Relaxed structures from a DFT study of the reaction H2O(g) → OH* + H* (dissociative adsorption; OH goes to the Sn atom and H to the Ge atom) at the two atoms of one dimer (bare Ge and bare Sn) on otherwise H-covered Ge(001)-2×1

They can include metastable forms and reference structures, such as a clean host or a free molecule. Learned potentials proposed many of the starting structures, and made any amorphous part.

A slab (Ge111H48OSn), relaxed in r2SCAN+rVV10 with the first 64 atoms held:
161
Lattice="16.001 0 0 0 16.001 0 0 0 25" pbc="T T F"
H 2 0.829 6
H 6 0.829 6
H 10.001 0.829 6
H 14.001 0.829 6
H 2 3.171 6
H 6 3.171 6
H 10.001 3.171 6
H 14.001 3.171 6
H 2 4.829 6
H 6 4.829 6
H 10.001 4.829 6
H 14.001 4.829 6
H 2 7.171 6
H 6 7.171 6
H 10.001 7.171 6
H 14.001 7.171 6
H 2 8.83 6
H 6 8.83 6
H 10.001 8.83 6
H 14.001 8.83 6
H 2 11.172 6
H 6 11.172 6
H 10.001 11.172 6
H 14.001 11.172 6
H 2 12.83 6
H 6 12.83 6
H 10.001 12.83 6
H 14.001 12.83 6
H 2 15.172 6
H 6 15.172 6
H 10.001 15.172 6
H 14.001 15.172 6
Ge 2 2 7
Ge 6 2 7
Ge 10.001 2 7
Ge 14.001 2 7
Ge 2 6 7
Ge 6 6 7
Ge 10.001 6 7
Ge 14.001 6 7
Ge 2 10.001 7
Ge 6 10.001 7
Ge 10.001 10.001 7
Ge 14.001 10.001 7
Ge 2 14.001 7
Ge 6 14.001 7
Ge 10.001 14.001 7
Ge 14.001 14.001 7
Ge 0 2 8.414
Ge 4 2 8.414
Ge 8.001 2 8.414
Ge 12.001 2 8.414
Ge 0 6 8.414
Ge 4 6 8.414
Ge 8.001 6 8.414
Ge 12.001 6 8.414
Ge 0 10.001 8.414
Ge 4 10.001 8.414
Ge 8.001 10.001 8.414
Ge 12.001 10.001 8.414
Ge 0 14.001 8.414
Ge 4 14.001 8.414
Ge 8.001 14.001 8.414
Ge 12.001 14.001 8.414
Ge 4.031 0 9.823
Ge 7.969 0 9.82
Ge 12.034 0 9.821
Ge 15.969 0 9.82
Ge 4.026 3.999 9.819
Ge 7.977 4.003 9.826
Ge 12.029 4.002 9.828
Ge 15.963 4 9.822
Ge 4.027 8 9.819
Ge 7.979 8 9.823
Ge 12.04 7.999 9.826
Ge 15.96 8 9.825
Ge 4.026 12.002 9.818
Ge 7.977 11.999 9.825
Ge 12.032 11.999 9.826
Ge 15.965 12.001 9.822
Ge 1.999 0 11.148
Ge 9.999 0 11.144
Ge 1.995 3.998 11.146
Ge 1.996 8 11.145
Ge 1.997 12.002 11.146
Ge 10.002 4.015 11.17
Ge 10.008 7.999 11.155
Ge 10.005 11.99 11.165
Ge 6.001 0 11.318
Ge 14.004 0 11.318
Ge 5.997 3.989 11.307
Ge 13.999 4.006 11.326
Ge 6.001 7.999 11.306
Ge 14.001 8 11.338
Ge 5.997 12.012 11.305
Ge 14.001 11.995 11.324
Ge 1.997 2 12.512
Ge 10.002 1.997 12.509
Ge 1.991 6 12.508
Ge 1.994 10.001 12.508
Ge 10.052 9.982 12.539
Ge 1.997 14.001 12.512
Ge 10.002 14.003 12.51
Ge 10.041 6.022 12.551
Ge 6.001 1.998 12.782
Ge 13.997 1.999 12.778
Ge 5.987 5.993 12.755
Ge 13.973 5.996 12.803
Ge 5.988 10.007 12.75
Ge 13.977 10.005 12.799
Ge 6 14.002 12.78
Ge 13.998 14.002 12.777
Ge 8.102 10.025 14.035
Ge 0.114 2 14.071
Ge 3.882 1.998 14.068
Ge 8.12 1.997 14.069
Ge 11.882 1.992 14.069
Ge 0.11 5.998 14.068
Ge 3.881 5.99 14.058
Ge 8.091 5.967 14.059
Ge 0.112 10.002 14.067
Ge 3.884 10.008 14.058
Ge 0.114 14.001 14.071
Ge 3.882 14.003 14.068
Ge 8.118 14.003 14.07
Ge 11.883 14.01 14.069
Ge 11.894 6.074 14.159
Ge 11.899 9.924 14.154
Ge 8.896 7.999 15.159
Ge 0.751 0 15.331
Ge 3.246 0 15.332
Ge 8.756 0 15.334
Ge 11.252 0 15.331
Ge 0.751 4.001 15.331
Ge 3.246 3.997 15.329
Ge 8.782 3.988 15.332
Ge 11.28 4.002 15.308
Ge 0.751 8 15.329
Ge 3.253 8 15.309
Ge 0.751 11.999 15.331
Ge 3.247 12.004 15.327
Ge 8.786 12.002 15.317
Ge 11.285 11.995 15.303
Sn 11.522 8.003 16.027
H 6.646 7.851 16.639
H 0.219 -0.001 16.775
H 3.785 0 16.773
H 8.215 -0.001 16.775
H 11.784 0 16.775
H 0.222 4 16.776
H 3.79 4.008 16.769
H 8.222 3.999 16.766
H 11.772 3.959 16.767
H 0.242 8 16.781
H 3.819 8 16.751
H 0.224 11.999 16.776
H 3.792 11.995 16.768
H 8.225 11.972 16.756
H 11.768 12.037 16.766
O 7.547 8.033 16.943
H 7.523 8.93 17.304

A slab (Ge111H48OSn), relaxed in r2SCAN+rVV10 with the first 64 atoms held:
161
Lattice="16.001 0 0 0 16.001 0 0 0 25" pbc="T T F"
H 2 0.829 6
H 6 0.829 6
H 10.001 0.829 6
H 14.001 0.829 6
H 2 3.171 6
H 6 3.171 6
H 10.001 3.171 6
H 14.001 3.171 6
H 2 4.829 6
H 6 4.829 6
H 10.001 4.829 6
H 14.001 4.829 6
H 2 7.171 6
H 6 7.171 6
H 10.001 7.171 6
H 14.001 7.171 6
H 2 8.83 6
H 6 8.83 6
H 10.001 8.83 6
H 14.001 8.83 6
H 2 11.172 6
H 6 11.172 6
H 10.001 11.172 6
H 14.001 11.172 6
H 2 12.83 6
H 6 12.83 6
H 10.001 12.83 6
H 14.001 12.83 6
H 2 15.172 6
H 6 15.172 6
H 10.001 15.172 6
H 14.001 15.172 6
Ge 2 2 7
Ge 6 2 7
Ge 10.001 2 7
Ge 14.001 2 7
Ge 2 6 7
Ge 6 6 7
Ge 10.001 6 7
Ge 14.001 6 7
Ge 2 10.001 7
Ge 6 10.001 7
Ge 10.001 10.001 7
Ge 14.001 10.001 7
Ge 2 14.001 7
Ge 6 14.001 7
Ge 10.001 14.001 7
Ge 14.001 14.001 7
Ge 0 2 8.414
Ge 4 2 8.414
Ge 8.001 2 8.414
Ge 12.001 2 8.414
Ge 0 6 8.414
Ge 4 6 8.414
Ge 8.001 6 8.414
Ge 12.001 6 8.414
Ge 0 10.001 8.414
Ge 4 10.001 8.414
Ge 8.001 10.001 8.414
Ge 12.001 10.001 8.414
Ge 0 14.001 8.414
Ge 4 14.001 8.414
Ge 8.001 14.001 8.414
Ge 12.001 14.001 8.414
Ge 4.031 0 9.823
Ge 7.968 0 9.819
Ge 12.035 0 9.821
Ge 15.971 0 9.819
Ge 4.027 3.999 9.819
Ge 7.975 4.002 9.826
Ge 12.03 4.002 9.826
Ge 15.966 4 9.821
Ge 4.028 8 9.82
Ge 7.978 8 9.824
Ge 12.039 8 9.826
Ge 15.962 8 9.824
Ge 4.026 12.002 9.818
Ge 7.975 11.999 9.825
Ge 12.031 11.999 9.825
Ge 15.966 12.002 9.821
Ge 1.999 0 11.148
Ge 10 0 11.141
Ge 1.997 4 11.147
Ge 1.996 8 11.146
Ge 1.997 12.002 11.147
Ge 10.003 4.012 11.167
Ge 10.008 7.997 11.156
Ge 10.003 11.99 11.164
Ge 6.001 0.001 11.319
Ge 14.005 0 11.316
Ge 5.997 3.992 11.31
Ge 14.001 4.004 11.322
Ge 6.002 7.998 11.309
Ge 14.002 7.999 11.336
Ge 5.997 12.01 11.307
Ge 14.002 11.997 11.321
Ge 1.998 2 12.511
Ge 10.003 1.996 12.508
Ge 1.995 6 12.51
Ge 10.038 6.017 12.549
Ge 1.993 10.001 12.508
Ge 10.045 9.983 12.541
Ge 1.997 14.001 12.511
Ge 10.003 14.004 12.507
Ge 6.001 2 12.782
Ge 14 1.998 12.776
Ge 5.985 5.995 12.763
Ge 13.981 5.992 12.796
Ge 5.983 10.006 12.754
Ge 13.982 10.008 12.793
Ge 5.999 14.002 12.78
Ge 14 14.002 12.775
Ge 8.095 10.03 14.048
Ge 0.115 2.001 14.069
Ge 3.882 1.999 14.069
Ge 8.121 1.997 14.067
Ge 11.884 1.99 14.065
Ge 0.111 5.999 14.065
Ge 3.879 5.995 14.066
Ge 8.091 5.963 14.063
Ge 11.902 6.062 14.145
Ge 11.904 9.934 14.144
Ge 0.11 10.002 14.065
Ge 3.878 10.004 14.061
Ge 0.115 14.001 14.071
Ge 3.882 14.004 14.068
Ge 8.119 14.006 14.065
Ge 11.885 14.012 14.064
Ge 8.921 7.996 15.136
Ge 0.751 0.001 15.331
Ge 3.247 0.001 15.331
Ge 8.757 0 15.332
Ge 11.253 0 15.329
Ge 0.75 4.002 15.33
Ge 3.245 3.997 15.331
Ge 8.784 3.986 15.332
Ge 11.282 3.999 15.306
Ge 0.748 8.001 15.326
Ge 3.247 8.001 15.32
Ge 0.75 11.999 15.33
Ge 3.246 12.003 15.326
Ge 8.79 12.012 15.319
Ge 11.289 11.999 15.302
Sn 11.533 8 15.99
H 0.218 0 16.775
H 3.785 0.001 16.773
H 11.785 -0.001 16.773
H 0.218 4 16.774
H 3.786 4.003 16.772
H 8.229 3.994 16.768
H 11.779 3.96 16.764
H 0.227 8 16.774
H 3.794 8.006 16.763
H 0.222 11.999 16.776
H 3.792 11.996 16.768
H 8.234 11.993 16.76
H 11.776 12.04 16.763
H 8.217 15.998 16.774
H 7.127 8.76 17.021
O 7.788 8.056 17.057
H 8.416 8.304 17.749

A slab (Ge111H48OSn), relaxed in r2SCAN+rVV10 with the first 64 atoms held:
161
Lattice="16.001 0 0 0 16.001 0 0 0 25" pbc="T T F"
H 2 0.829 6
H 6 0.829 6
H 10.001 0.829 6
H 14.001 0.829 6
H 2 3.171 6
H 6 3.171 6
H 10.001 3.171 6
H 14.001 3.171 6
H 2 4.829 6
H 6 4.829 6
H 10.001 4.829 6
H 14.001 4.829 6
H 2 7.171 6
H 6 7.171 6
H 10.001 7.171 6
H 14.001 7.171 6
H 2 8.83 6
H 6 8.83 6
H 10.001 8.83 6
H 14.001 8.83 6
H 2 11.172 6
H 6 11.172 6
H 10.001 11.172 6
H 14.001 11.172 6
H 2 12.83 6
H 6 12.83 6
H 10.001 12.83 6
H 14.001 12.83 6
H 2 15.172 6
H 6 15.172 6
H 10.001 15.172 6
H 14.001 15.172 6
Ge 2 2 7
Ge 6 2 7
Ge 10.001 2 7
Ge 14.001 2 7
Ge 2 6 7
Ge 6 6 7
Ge 10.001 6 7
Ge 14.001 6 7
Ge 2 10.001 7
Ge 6 10.001 7
Ge 10.001 10.001 7
Ge 14.001 10.001 7
Ge 2 14.001 7
Ge 6 14.001 7
Ge 10.001 14.001 7
Ge 14.001 14.001 7
Ge 0 2 8.414
Ge 4 2 8.414
Ge 8.001 2 8.414
Ge 12.001 2 8.414
Ge 0 6 8.414
Ge 4 6 8.414
Ge 8.001 6 8.414
Ge 12.001 6 8.414
Ge 0 10.001 8.414
Ge 4 10.001 8.414
Ge 8.001 10.001 8.414
Ge 12.001 10.001 8.414
Ge 0 14.001 8.414
Ge 4 14.001 8.414
Ge 8.001 14.001 8.414
Ge 12.001 14.001 8.414
Ge 4.03 0 9.82
Ge 7.964 0.001 9.819
Ge 12.029 0 9.822
Ge 15.969 0 9.822
Ge 4.034 4 9.821
Ge 7.965 4 9.82
Ge 12.026 4.002 9.825
Ge 15.975 3.998 9.818
Ge 4.039 8.001 9.822
Ge 7.969 8.002 9.831
Ge 12.027 8.001 9.822
Ge 15.973 8.001 9.824
Ge 4.036 12.001 9.822
Ge 7.97 11.999 9.825
Ge 12.027 11.999 9.827
Ge 15.975 12.003 9.819
Ge 1.999 0 11.148
Ge 9.994 -0.001 11.144
Ge 2.002 4 11.147
Ge 2.005 8.001 11.146
Ge 2.004 12.001 11.147
Ge 9.991 4.002 11.154
Ge 10.006 8.003 11.163
Ge 9.997 11.992 11.165
Ge 5.996 0 11.317
Ge 14 0 11.318
Ge 5.999 4.005 11.321
Ge 14.006 3.99 11.307
Ge 5.998 8.002 11.33
Ge 13.997 8.003 11.315
Ge 6.002 11.995 11.323
Ge 14.006 12.012 11.31
Ge 2 2 12.511
Ge 9.991 1.997 12.51
Ge 2.008 6 12.509
Ge 9.964 6.002 12.53
Ge 2.01 10.001 12.51
Ge 2 14.001 12.511
Ge 9.991 14.004 12.51
Ge 9.98 9.992 12.553
Ge 5.998 2.001 12.775
Ge 14.001 1.999 12.782
Ge 6.021 5.997 12.789
Ge 14.024 5.991 12.758
Ge 6.026 10.004 12.795
Ge 14.026 10.012 12.767
Ge 5.999 14.001 12.776
Ge 14 14.004 12.784
Ge 11.912 5.909 14.038
Ge 0.118 1.999 14.071
Ge 3.883 2 14.069
Ge 8.109 2.006 14.07
Ge 11.878 1.98 14.066
Ge 0.126 5.999 14.067
Ge 3.893 6.001 14.063
Ge 8.103 6.112 14.136
Ge 8.108 9.893 14.146
Ge 0.13 10.005 14.069
Ge 3.895 10.001 14.065
Ge 11.931 10.111 14.077
Ge 0.118 14.001 14.071
Ge 3.884 14 14.069
Ge 8.11 13.994 14.072
Ge 11.876 14.027 14.064
Sn 10.916 8.003 15.241
Ge 0.755 0 15.332
Ge 3.25 0 15.329
Ge 8.737 0.001 15.331
Ge 11.233 0.003 15.334
Ge 0.758 3.999 15.328
Ge 3.253 4.004 15.328
Ge 8.708 4.033 15.309
Ge 11.207 3.96 15.317
Ge 0.759 8.001 15.326
Ge 3.256 8 15.326
Ge 0.759 12.003 15.332
Ge 3.254 11.998 15.329
Ge 8.716 11.973 15.318
Ge 11.213 12.063 15.338
Ge 8.274 7.997 15.811
H 0.219 0 16.775
H 3.784 0.001 16.773
H 8.209 0.001 16.776
H 11.777 0.003 16.774
H 0.22 4.003 16.771
H 3.782 4.001 16.773
H 8.226 3.982 16.773
H 11.766 4.003 16.759
H 0.217 7.999 16.768
H 3.783 7.999 16.772
H 0.219 11.997 16.774
H 3.787 12.003 16.773
H 8.225 12.022 16.778
H 11.769 12.046 16.774
H 12.291 6.739 17.424
O 11.915 7.629 17.422
H 11.207 7.617 18.078
